First-principles data

GGA-PBEsol gives monoclinic ordered Ta0.4Nb0.6P [C2/m] a calculated band gap of 0.00 eV.